DFT results

At the r²SCAN+U and HSE06 level, cubic FeLaBa2O6 (space group Fm-3m, no. 225) shows a static permittivity of 28.8.
According to DFT-r2SCAN, cubic Th3P4 (space group I-43d, no. 220) has a static permittivity of 34.4.
At the r²SCAN+U and HSE06 level, ZnMnIn2O6 (space group R3) shows a static permittivity of 15.7.
According to DFT-r2SCAN, (NH4)2In2B2P4O16(OH)2 (space group P-1) has a static permittivity of 6.1.
According to DFT-r2SCAN, cubic perovskite HgCsF3 (space group Pm-3m, no. 221) has a static permittivity of 11.8.
At the DFT-r2SCAN level, monoclinic RhSbP (space group P21/c, no. 14) shows a static permittivity of 31.4.
According to r²SCAN and r²SCAN+rVV10, hexagonal BiBa3N (space group P63/mmc, no. 194) has a static permittivity of 32.0.
According to r²SCAN+U and HSE06, monoclinic CrBiO3 has a static permittivity of 38.0.